DFT results

MoOBr4 on Mo/N-terminated β-Mo2N(001) by detailed balance with unit sticking on r²SCAN+rVV10//rev-vdW-DF2 (remark: the same calculation in rev-vdW-DF2 missed its lab check on binding energies) → log10 of the desorption rate constant in s⁻¹ (200 °C) -57.4, log10 of the desorption rate constant in s⁻¹ (300 °C) -44.2, log10 of the desorption rate constant in s⁻¹ (400 °C) -35.0
CH2NH on Al-terminated Al3Ti(110) by detailed balance with unit sticking on rev-vdW-DF2 (remark: this method missed its lab check on binding energies) → log10 of the desorption rate constant in s⁻¹ (200 °C) 1.6, log10 of the desorption rate constant in s⁻¹ (300 °C) 4.4, log10 of the desorption rate constant in s⁻¹ (400 °C) 6.3
adsorbed SiH3I on Si–Ti-terminated C54-TiSi2(131) (lattice constants ordered a < b < c) by detailed balance with unit sticking on optB88-vdW//rev-vdW-DF2 (remark: the same calculation in rev-vdW-DF2 missed its lab check on binding energies; some starts fell apart, so it may be short-lived) → log10 of the desorption rate constant in s⁻¹ (200 °C) -1.0, log10 of the desorption rate constant in s⁻¹ (300 °C) 2.0, log10 of the desorption rate constant in s⁻¹ (400 °C) 4.1
O3 on the (111) surface of iridium by detailed balance with unit sticking on rev-vdW-DF2 (remark: this method missed its lab check on binding energies; some starts fell apart, so it may be short-lived) → log10 of the desorption rate constant in s⁻¹ (200 °C) -11.4, log10 of the desorption rate constant in s⁻¹ (300 °C) -6.6, log10 of the desorption rate constant in s⁻¹ (400 °C) -3.2
adsorbed Al(C2H5)2F on Al/Rh-terminated RhAl(110) by detailed balance with unit sticking on r²SCAN+rVV10//rev-vdW-DF2 (remark: the same calculation in rev-vdW-DF2 missed its lab check on binding energies) → log10 of the desorption rate constant in s⁻¹ (200 °C) -3.9, log10 of the desorption rate constant in s⁻¹ (300 °C) 0.1, log10 of the desorption rate constant in s⁻¹ (400 °C) 2.8
adsorbed CH3CH(CH3)NCH2 on Al/Co-terminated CoAl(110) by detailed balance with unit sticking on optB88-vdW//rev-vdW-DF2 (remark: the same calculation in rev-vdW-DF2 missed its lab check on binding energies) → log10 of the desorption rate constant in s⁻¹ (200 °C) -2.8, log10 of the desorption rate constant in s⁻¹ (300 °C) 0.9, log10 of the desorption rate constant in s⁻¹ (400 °C) 3.5
cyclo[C(CH2CH3)(SiH3)CHCHCHCH] adsorbed on Ni/Si-terminated NiSi(111) by detailed balance with unit sticking on r²SCAN+rVV10//rev-vdW-DF2 (remark: the same calculation in rev-vdW-DF2 missed its lab check on binding energies; some starts fell apart, so it may be short-lived) → log10 of the desorption rate constant in s⁻¹ (200 °C) -2.1, log10 of the desorption rate constant in s⁻¹ (300 °C) 1.7, log10 of the desorption rate constant in s⁻¹ (400 °C) 4.3
CH3CHCH2 on Al-terminated RuAl(100) by detailed balance with unit sticking on optB88-vdW//rev-vdW-DF2 (remark: the same calculation in rev-vdW-DF2 missed its lab check on binding energies) → log10 of the desorption rate constant in s⁻¹ (200 °C) 7.3, log10 of the desorption rate constant in s⁻¹ (300 °C) 9.0, log10 of the desorption rate constant in s⁻¹ (400 °C) 10.2
AlH2(iPr-amd) adsorbed on Cu(111), iPr-amd: N,N'-diisopropylacetamidinate by detailed balance with unit sticking on optB88-vdW//rev-vdW-DF2 (remark: the same calculation in rev-vdW-DF2 missed its lab check on binding energies; some starts fell apart, so it may be short-lived) → log10 of the desorption rate constant in s⁻¹ (200 °C) -0.5, log10 of the desorption rate constant in s⁻¹ (300 °C) 2.6, log10 of the desorption rate constant in s⁻¹ (400 °C) 4.9
cyclo[C(CHCH2)CHCHCHCHCH] adsorbed on Ru(0001) by detailed balance with unit sticking on RPBE//rev-vdW-DF2 (remark: the same calculation in rev-vdW-DF2 missed its lab check on binding energies) → log10 of the desorption rate constant in s⁻¹ (200 °C) 5.3, log10 of the desorption rate constant in s⁻¹ (300 °C) 7.8, log10 of the desorption rate constant in s⁻¹ (400 °C) 9.5
cyclo[CH2CH2CH2CH2CH2] adsorbed on Ni-terminated δ-Ni2Si(100) (axes b < a < c) by detailed balance with unit sticking on optB88-vdW//rev-vdW-DF2 (remark: the same calculation in rev-vdW-DF2 missed its lab check on binding energies) → log10 of the desorption rate constant in s⁻¹ (200 °C) 8.1, log10 of the desorption rate constant in s⁻¹ (300 °C) 9.5, log10 of the desorption rate constant in s⁻¹ (400 °C) 10.4
Al(N(CH3)2)2(EtCp) adsorbed on Al/Ni-terminated NiAl(110) by detailed balance with unit sticking on rev-vdW-DF2 (remark: this method missed its lab check on binding energies) → log10 of the desorption rate constant in s⁻¹ (200 °C) -5.4, log10 of the desorption rate constant in s⁻¹ (300 °C) -0.8, log10 of the desorption rate constant in s⁻¹ (400 °C) 2.4